Calculated properties

Task: estimate the PBEsol result for Zr$_3$CrAl$_2$C$_2$ (#156).
Answer: mean density of states in a window of roughly ±0.4 eV centred on E$_F$ 0.522 states/eV per atom, spin polarisation of the electronic states near the Fermi level 4.52 % and largest on-site spin moment 1.119 μB

Q: What does SOGGA give for La$_3$YGa$_4$ (#123)?
A: The mean density of states in a window of roughly ±0.4 eV centred on E$_F$ is 0.648 states/eV per atom.